HSE06 gives a vacant oxygen site to which H and F have been added near the boundary between an amorphous SiO2 film and the underlying amorphous InGaZnO4 (model #2) (0.5 Å into the amorphous InGaZnO4 from interface 1) (remark: one site in one model) a net spin moment (charge state +2) of 0.00 μB.
HSE06 gives Cr_W–V_Se complex in free-standing monolayer 2H-WSe2 (remark: may be a broken-symmetry spin state; such sites, shapes and spins missed their lab check) a net spin moment (charge 0) of 2 μB, a net spin moment (charge -1) of 1 μB and a net spin moment (charge -2) of 2 μB.
rev-vdW-DF2 on r2SCAN+rVV10 geometries predicts that one F atom on free-standing monolayer 1H-MoS2 with O in place of one S of the upper face (where it lands from above) has a net spin moment of 1 μB.
HSE06 gives an O vacancy near the interface of orthorhombic Hf0.5Zr0.5O2(100) on amorphous SiO2 (5.7 Å into the amorphous SiO2 from interface 1, at a site bonded to 2 Si) (remark: one site in one model) a net spin moment (charge state +2) of 0.00 μB and a shortest distance across the vacancy, Si-Si (charge state +2) of 3.47 Å.
HSE06 gives Ge on Sn's site beside a vacancy of S in free-standing monolayer 1T-SnS2 (remark: such sites, shapes and spins missed their lab check) a net spin moment (charge +2) of 0.0 μB, a distance from the Ge atom to its nearest neighbour, S (charge +2) of 2.24 Å, a Bader charge of the Ge atom (charge +2) of 1.47 e, a net spin moment (charge +1) of 1 μB, a distance from the Ge atom to its nearest neighbour, S (charge +1) of 2.31 Å and a Bader charge of the Ge atom (charge +1) of 1.14 e.
HSE06 predicts that H-adatom-decorated Ti_Mo in isolated 1L 2H-MoSe2 (remark: the same atoms are lower as another defect; such sites, shapes and spins missed their lab check) has a net spin moment (charge +1) of 2 μB, a distance from the Ti atom to its nearest neighbour, Se (charge +1) of 2.50 Å, a Bader charge of the Ti atom (charge +1) of 1.59 e, a distance from the H atom to its nearest neighbour, Se (charge +1) of 1.48 Å, a height of the H atom above the sheet's outer atomic plane (charge +1) of 1.30 Å and a Bader charge of the H atom (charge +1) of -0.01 e.
HSE06 predicts that F on S's site in free-standing monolayer WSSe (Janus 2H) (remark: such sites, shapes and spins missed their lab check) has a net spin moment (charge -1) of 0.0 μB, a distance from the F atom to its nearest neighbour, W (charge -1) of 2.17 Å and a Bader charge of the F atom (charge -1) of -0.75 e.
HSE06 gives isolated tellurium adatom on an unsupported 2H-WTe2 monolayer (remark: such sites, shapes and spins missed their lab check) a net spin moment (charge 0) of 0.0 μB and a net spin moment (charge -1) of 1 μB.
HSE06 gives Zr adsorbed on free-standing monolayer 1T-ZrS2 (remark: such sites, shapes and spins missed their lab check) a net spin moment (charge +1) of 3 μB, a net spin moment (charge -1) of 1 μB and a net spin moment (charge -2) of 0.0 μB.
HSE06 gives near-interfacial oxygen vacancy in the Al2O3/Al0.25Ga0.75N(0001) system (2.9 Å into the amorphous Al2O3 from interface 2, the N face, (000-1), of Al0.25Ga0.75N against Al2O3, at a site bonded to 3 Al) (remark: one site in one model) a net spin moment (charge state 0) of 0.00 μB and a shortest distance across the vacancy, Al-Al (charge state 0) of 2.54 Å.
HSE06 gives Ru_S defect in a free-standing 2H-WS2 monolayer (remark: such sites, shapes and spins missed their lab check) a net spin moment (charge -1) of 1 μB, a distance from the Ru atom to its nearest neighbour, W (charge -1) of 2.56 Å and a Bader charge of the Ru atom (charge -1) of -0.14 e.
HSE06 gives an As dangling bond (backed by three Ga) near the interface of HfO2 on GaAs(110) (1.1 Å into the GaAs from interface 2, the lower (110) face of GaAs against HfO2) (remark: one site in one model) a net spin moment (charge state -1) of 0.00 μB, a length of the As atom's shortest bond, to Ga (charge state -1) of 2.421 Å and an intrinsic atomic orbital (IAO) charge of the As atom (charge state -1) of -0.27 e.
HSE06 gives a vacant O site near the interface of amorphous Al2O3 on bixbyite-phase In2O3(001) (4.7 Å into the bixbyite In2O3 from interface 1, at a site bonded to 4 In) (remark: one site in one model) a net spin moment (charge state 0) of 0.00 μB and a shortest distance across the vacancy, In-In (charge state 0) of 3.31 Å.
HSE06 predicts that an O vacancy near the interface of SiO2 on 4H-SiC(1-100) (0.3 Å into the amorphous SiO2 from interface 2, at a site bonded to 2 Si) (remark: one site in one model) has a net spin moment (charge state 0) of 0.00 μB and a shortest distance across the vacancy, Si-Si (charge state 0) of 2.51 Å.
HSE06 gives an O vacancy near the interface of Hf0.5Zr0.5O2/SiO2 on Si(001) (2.6 Å into the amorphous SiO2 from interface 3, the second interface of SiO2 with Hf0.5Zr0.5O2, at a site bonded to 1 Hf + 1 Si) (remark: one site in one model) a net spin moment (charge state +1) of 1 μB, a shortest distance across the vacancy, Si-Hf (charge state +1) of 3.88 Å and a largest Hirshfeld spin of one atom, on Si (charge state +1) of 0.55 μB.
HSE06+D3(BJ) gives an O(Hf)2 dangling-bond defect near the a-HfO2/ML-MoS2 interface (1.2 Å into the amorphous HfO2 from interface 1) (remark: one site in one model) a net spin moment (charge state -1) of 0.00 μB, a length of the O atom's shortest bond, to Hf (charge state -1) of 1.941 Å and an intrinsic atomic orbital (IAO) charge of the O atom (charge state -1) of -0.76 e.
HSE06 gives O_B defect in a freestanding h-BN monolayer (remark: the same atoms are lower as another defect; such sites, shapes and spins missed their lab check) a net spin moment (charge +1) of 0.0 μB, a distance from the O atom to its nearest neighbour, N (charge +1) of 1.49 Å, a Bader charge of the O atom (charge +1) of -0.26 e, a net spin moment (charge 0) of 1 μB, a distance from the O atom to its nearest neighbour, N (charge 0) of 1.43 Å and a Bader charge of the O atom (charge 0) of -0.38 e.
HSE06 gives an O vacancy near the interface of Si4O5N2 on Si(001) (4.7 Å into the amorphous Si4O5N2 from interface 1, at a site bonded to 2 Si) (remark: one site in one model; the defect moves or rebonds away from this site) a net spin moment (charge state +1) of 1 μB, a shortest distance across the vacancy, Si-Si (charge state +1) of 3.77 Å and a largest Hirshfeld spin of one atom, on Si (charge state +1) of 0.63 μB.
HSE06 predicts that vacant O site near the boundary between non-crystalline Al2O3 and non-crystalline InGaZn4O7 (0.7 Å into the amorphous Al2O3 from interface 1, at a site bonded to 2 Al + 1 Zn) (remark: one site in one model) has a net spin moment (charge state +1) of 1 μB, a shortest distance across the vacancy, Al-Zn (charge state +1) of 2.91 Å and a largest Hirshfeld spin of one atom, on Zn (charge state +1) of 0.35 μB.
HSE06 gives Ni_S defect in a free-standing 2H-MoS2 monolayer (remark: the spin is unsure; may be a broken-symmetry spin state; such sites, shapes and spins missed their lab check) a net spin moment (charge -1) of 1 μB.
HSE06 gives free-standing WSi2N4 monolayer with W at the Si site (remark: such sites, shapes and spins missed their lab check) a net spin moment (charge +1) of 1 μB, a net spin moment (charge 0) of 2 μB, a net spin moment (charge -1) of 3 μB and a net spin moment (charge -2) of 2 μB.
HSE06 gives W on In's site with added H near the interface of amorphous HfO2 on amorphous In3GaZn2O8 (1.3 Å into the amorphous In3GaZn2O8 from interface 1) (remark: one site in one model) a net spin moment (charge state +2) of 0.00 μB.
HSE06 gives interstitial O near the interface of amorphous Al2O3 on amorphous InGaZnO4 (1.5 Å into the amorphous InGaZnO4 from interface 1, bonded to 1 O at charge +2, bonded to 1 Al + 1 Ga at charge -2) (remark: one site in one model) a net spin moment (charge state +2) of 2 μB, a length of the O atom's shortest bond, to O (charge state +2) of 1.198 Å, an intrinsic atomic orbital (IAO) charge of the O atom (charge state +2) of 0.18 e and a largest Hirshfeld spin of one atom, on O (charge state +2) of 1.05 μB.
HSE06 predicts that interstitial H near the interface of SiO2 on Si0.75Ge0.25(001) strained to Si (5.4 Å into the amorphous SiO2 from interface 1, bonded to 1 O at charge +1, bonded to 1 Si at charge -1) (remark: one site in one model; its depth differs with its charge) has a net spin moment (charge state -1) of 0.00 μB, a length of the H atom's shortest bond, to Si (charge state -1) of 1.515 Å and an intrinsic atomic orbital (IAO) charge of the H atom (charge state -1) of -0.27 e.
HSE06 gives SiO2/Si(001) interface with a nearby oxygen vacancy (3.1 Å into the amorphous SiO2 from interface 2, at a site bonded to 2 Si) (remark: one site in one model) a net spin moment (charge state 0) of 0.00 μB and a shortest distance across the vacancy, Si-Si (charge state 0) of 2.42 Å.
r²SCAN predicts that an extra Cu atom in amorphous SiOₓ with x = 1.5 (charge 0, mean over cells) (remark: the glass is a bond-switching model) has a net spin moment (at the start of migration) of 1 μB, a distance from Cu to its nearest atom (at the start of migration) of 2.10 Å and a strain energy of the glass (at the start of migration) of 0.89 eV.
HSE06 gives free-standing InSe monolayer with P at the In site (remark: such sites, shapes and spins missed their lab check) a net spin moment (charge -2) of 0.0 μB, a distance from the P atom to its nearest neighbour, Se (charge -2) of 2.28 Å and a Bader charge of the P atom (charge -2) of -0.52 e.
HSE06 gives an O vacancy near the interface of amorphous Al2O3 on amorphous InGa3Zn2O8 (6.3 Å into the amorphous InGa3Zn2O8 from interface 1, at a site bonded to 1 Ga + 2 In + 1 Zn) (remark: one site in one model) a net spin moment (charge state 0) of 0.00 μB and a shortest distance across the vacancy, Ga-Zn (charge state 0) of 2.56 Å.
HSE06 predicts that an N dangling bond (backed by three Si) near the interface of Si3N4 on Si(111) (5.1 Å into the amorphous Si3N4 from interface 1) (remark: one site in one model) has a net spin moment (charge state -1) of 0.00 μB, a length of the N atom's shortest bond, to Si (charge state -1) of 1.718 Å and an intrinsic atomic orbital (IAO) charge of the N atom (charge state -1) of -1.11 e.
HSE06 predicts that a Si dangling bond (backed by three N) with Al in place of the Si near the interface of SiO2 on Si3N4 (2.0 Å into the amorphous Si3N4 from interface 1) (remark: one site in one model) has a net spin moment (charge state -3) of 1 μB, a length of the Al atom's shortest bond, to N (charge state -3) of 1.847 Å, an intrinsic atomic orbital (IAO) charge of the Al atom (charge state -3) of 0.68 e and a largest Hirshfeld spin of one atom, on Al (charge state -3) of 0.61 μB.
HSE06 gives an O vacancy near the interface of amorphous HfO2 on amorphous InGa3Zn2O8 (1.4 Å into the amorphous InGa3Zn2O8 from interface 1, at a site bonded to 2 Ga + 1 Hf) (remark: one site in one model) a net spin moment (charge state +2) of 0.00 μB and a shortest distance across the vacancy, Ga-Ga (charge state +2) of 3.18 Å.
HSE06 predicts that interstitial H near the interface of pseudomorphic Si0.75Ge0.25 on Si(001) (4.1 Å into the Si from interface 1, bonded to 2 Si at charge +1, bonded to 1 Si at charge -1) (remark: one site in one model; its depth differs with its charge) has a net spin moment (charge state +1) of 0.00 μB, a length of the H atom's shortest bond, to Si (charge state +1) of 1.587 Å and an intrinsic atomic orbital (IAO) charge of the H atom (charge state +1) of -0.14 e.